When the gas-phase dissociative ionization e⁻ + BF3(SMe2) → BF3 + Me2S⁺ + 2 e⁻ is calculated with B2GP-PLYP-D3(BJ)//ωB97X-D3(BJ) (remark: not checked against measurements), the reaction threshold energy from thermochemistry at 0 K is 8.90 eV.